{"formula": "diamond cubic Si", "sg": "Fd-3m", "case": "interstitial Ca, charge 0, spin 1, about C3v symmetry, nucleus: Si with 4 Si at 2.33 to 2.49 Å and 1 Ca at 2.82 Å, 2.82 Å from the atom with the most spin, mean of 3 alike", "xc": "DD-PBE0 on HSE06 geometries", "remark": "probably depends on the cell's size; rough, as it's sensitive to the k-mesh; the isotropic part lacks core polarization", "isotropic ²⁹Si hyperfine coupling a [MHz]": 0.64, "axial ²⁹Si hyperfine coupling b (A∥ = a + 2b) [MHz]": -2.08}
{"formula": "4H-SiC", "sg": "P63mc", "case": "Cl on C's site next to Ti on Si's site, 4H polytype, charge +2, spin 1/2, on the quasi-cubic site of C and the quasi-cubic site of Si, about Cs symmetry, nucleus: Si with 3 C at 1.82 to 1.83 Å and 1 Cl at 2.28 Å, 3.9 Å from the atom with the most spin, mean of 2 alike", "xc": "r²SCAN on HSE06 geometries", "remark": "the isotropic part lacks core polarization", "isotropic ²⁹Si hyperfine coupling a [MHz]": -15.1, "axial ²⁹Si hyperfine coupling b (A∥ = a + 2b) [MHz]": -1.63}
{"formula": "beta-Si3N4", "case": "P_Si–Ti_Si complex, charge 0, spin 1/2, about C1 symmetry, nucleus: Si with 4 N at 1.73 to 1.74 Å, 4.59 Å from the atom with the most spin", "xc": "DD-PBE0 on HSE06 geometries", "remark": "the isotropic part lacks core polarization", "isotropic ²⁹Si hyperfine coupling a [MHz]": -8.65, "axial ²⁹Si hyperfine coupling b (A∥ = a + 2b) [MHz]": -0.67}